Simulation summary

zinc-blende SiC, Ir_Si center, q = +1, no scattering by free electrons or holes by r2SCAN + T-matrix and Boltzmann transport (remark: this method missed its lab check on dopants that give free carriers; the defect's scattering is probably a little low; rough, as it's largely extrapolated to long waves) => lattice thermal conductivity κ_L (300 K, 1e21 defects/cm³) 47.7 W/(m·K)
C [Fd-3m], Cl on C's site, charge -1, 2 unpaired electrons, no free-carrier scattering by r2SCAN + T-matrix and Boltzmann transport (remark: this method missed its lab check on dopants that give free carriers; leaves out scattering by the defect's spin or reorientation) => k_L (300 K, defect conc. 1e17 cm⁻³) 2320 W/(m·K), κ_L at 300 K with 1 × 10¹⁸ defects/cm³ 2150 W/(m·K), phonon thermal conductivity at 300 K and a defect density of 1 × 10¹⁹ cm⁻³ 1440 W/(m·K), lattice contribution to the thermal conductivity at 300 K with 1 × 10²⁰ defects per cm³ 576 W/(m·K)
zinc-blende GaSb [F4̄3m], Mg_Ga center, q = -1, defect density 1×10²⁰ cm⁻³, without phonon-carrier scattering by r2SCAN + T-matrix and Boltzmann transport (remark: this method missed its lab check on dopants that give free carriers; the defect's scattering is probably a little low) => lattice thermal conductivity at 300 K with defect scattering from force-constant changes only 22.1 W/(m·K)
beta-Ga₂O₃ [C2/m], Cu_Ga center, octahedral Ga site, neutral charge state, 2 unpaired electrons, defect concentration 1 × 10²⁰ cm⁻³, directionally averaged by PBEsol (partly with r2SCAN force constants) + T-matrix and Boltzmann transport (remark: the same calculation in r2SCAN missed its lab check; leaves out scattering by the defect's spin or reorientation) => lattice thermal conductivity at 300 K with a boundary scattering length of 20 nm 5.65 W/(m·K), lattice thermal conductivity at 300 K with a boundary scattering length of 100 nm 9.19 W/(m·K), lattice thermal conductivity at 300 K with a boundary scattering length of 1000 nm 13.8 W/(m·K)
2H-AlN, P_N center, neutral defects, 1 × 10²⁰ cm⁻³, directionally averaged by PBEsol (partly with r2SCAN force constants) + T-matrix and Boltzmann transport (remark: the same calculation in r2SCAN missed its lab check) => LTC at 300 K with the defect modelled solely by its mass difference ΔM 266 W/(m·K), lattice thermal conductivity at 300 K with defect scattering from force-constant changes only 183 W/(m·K)
alpha-Al2O3 [R-3c], Sb on Al's site, charge +2, no free-carrier scattering, 1e20 defects/cm³, averaged over directions by PBEsol (partly with r2SCAN force constants) + T-matrix and Boltzmann transport (remark: the same calculation in r2SCAN missed its lab check on dopants that give free carriers; the defect's scattering is probably a little low) => lattice thermal conductivity at 300 K with a boundary scattering length of 20 nm 10.3 W/(m·K), lattice thermal conductivity at 300 K with a boundary scattering length of 100 nm 15.6 W/(m·K), lattice thermal conductivity at 300 K with a boundary scattering length of 1000 nm 22.2 W/(m·K)
zinc-blende BP [F4̄3m], Siᵢ center, q = +2, no scattering by free electrons or holes by HSE06 (partly with r2SCAN force constants) + T-matrix and Boltzmann transport (remark: the same calculation in r2SCAN missed its lab check on dopants that give free carriers; from a small supercell, whose images affect the defect strongly; the force constants are rough) => k_L (300 K, defect conc. 1e17 cm⁻³) 533 W/(m·K), κ_L at 300 K with 1 × 10¹⁸ defects/cm³ 511 W/(m·K), phonon thermal conductivity at 300 K and a defect density of 1 × 10¹⁹ cm⁻³ 402 W/(m·K), lattice contribution to the thermal conductivity at 300 K with 1 × 10²⁰ defects per cm³ 208 W/(m·K), lattice thermal conductivity κ_L (300 K, 1e21 defects/cm³) 83.4 W/(m·K)
monoclinic HfO₂ [P2₁/c], P_Hf center, off-centre P configuration, q = -1, n_def = 1 × 10^20 cm^-3, phonon–electron scattering omitted, directional avg. by PBEsol (partly with r2SCAN force constants) + T-matrix and Boltzmann transport (remark: the same calculation in r2SCAN missed its lab check on dopants that give free carriers; the host's anharmonic force constants fit less well than usual) => LTC at 300 K with the defect modelled solely by its mass difference ΔM 12.3 W/(m·K)
wurtzite GaN, Hf_Ga center, q = +1, defect density 1×10²⁰ cm⁻³, without phonon-carrier scattering by r2SCAN + T-matrix and Boltzmann transport (remark: this method missed its lab check on dopants that give free carriers; the defect's scattering is probably a little low) => phonon thermal conductivity normal to the c-axis at 300 K 107 W/(m·K), κ_ph(300 K) along c 103 W/(m·K)
bixbyite In₂O₃ [Ia3̄], Rh_In center, In site with S₆ symmetry, neutral charge state by r2SCAN + T-matrix and Boltzmann transport (remark: this method missed its lab check) => k_L (300 K, defect conc. 1e17 cm⁻³) 13.4 W/(m·K), κ_L at 300 K with 1 × 10¹⁸ defects/cm³ 13.4 W/(m·K), phonon thermal conductivity at 300 K and a defect density of 1 × 10¹⁹ cm⁻³ 13.4 W/(m·K), lattice contribution to the thermal conductivity at 300 K with 1 × 10²⁰ defects per cm³ 13.0 W/(m·K), lattice thermal conductivity κ_L (300 K, 1e21 defects/cm³) 10.7 W/(m·K)
GaInZnO₄ [R3m], Nb_In center, ordered structure, charge state +2, phonon-carrier scattering neglected, defect concentration 1×10²⁰ cm⁻³, directionally averaged by PBEsol (partly with r2SCAN force constants) + T-matrix and Boltzmann transport (remark: the same calculation in r2SCAN missed its lab check on dopants that give free carriers; the defect's scattering is probably a little low; the change in the bonds probably reaches beyond the atoms calculated; the real, disordered material conducts heat much less well) => lattice thermal conductivity at 300 K with defect scattering from force-constant changes only 18.6 W/(m·K)
cubic GaAs, Bi_As center, electrically neutral, 1x10^20 defects/cc by HSE06 (partly with r2SCAN force constants) + T-matrix and Boltzmann transport (remark: the same calculation in r2SCAN missed its lab check) => lattice thermal conductivity at 300 K with a boundary scattering length of 20 nm 5.85 W/(m·K), lattice thermal conductivity at 300 K with a boundary scattering length of 100 nm 11.2 W/(m·K), lattice thermal conductivity at 300 K with a boundary scattering length of 1000 nm 18.2 W/(m·K)
B3 AlSb, As_Al center, electrically neutral, 1x10^20 defects/cc by r2SCAN + T-matrix and Boltzmann transport (remark: this method missed its lab check) => lattice thermal conductivity at 300 K with a boundary scattering length of 20 nm 4.39 W/(m·K), lattice thermal conductivity at 300 K with a boundary scattering length of 100 nm 8.66 W/(m·K), lattice thermal conductivity at 300 K with a boundary scattering length of 1000 nm 14.3 W/(m·K)
zinc-blende InP [F4̄3m], Ta_In center, q = +2, defect density 1×10²⁰ cm⁻³, without phonon-carrier scattering by PBEsol (partly with r2SCAN force constants) + T-matrix and Boltzmann transport (remark: the same calculation in r2SCAN missed its lab check on dopants that give free carriers; the defect's scattering is probably a little low; from a small supercell, whose images affect the defect strongly) => lattice thermal conductivity at 300 K with defect scattering from force-constant changes only 20.7 W/(m·K)
diamond-cubic Ge [Fd3̄m], Re_Ge center, q = -1, defect density 1×10²⁰ cm⁻³, without phonon-carrier scattering by r2SCAN + T-matrix and Boltzmann transport (remark: this method missed its lab check on dopants that give free carriers) => lattice thermal conductivity at 300 K with a boundary scattering length of 20 nm 6.92 W/(m·K), lattice thermal conductivity at 300 K with a boundary scattering length of 100 nm 13.3 W/(m·K), lattice thermal conductivity at 300 K with a boundary scattering length of 1000 nm 22.3 W/(m·K)
wurtzite InN [P6₃mc], Ge_In center, charge state +1, free-carrier scattering neglected, defect concentration 1 × 10²⁰ cm⁻³, directionally averaged by HSE06 (partly with r2SCAN force constants) + T-matrix and Boltzmann transport (remark: the same calculation in r2SCAN missed its lab check on dopants that give free carriers) => LTC at 300 K with the defect modelled solely by its mass difference ΔM 98.6 W/(m·K)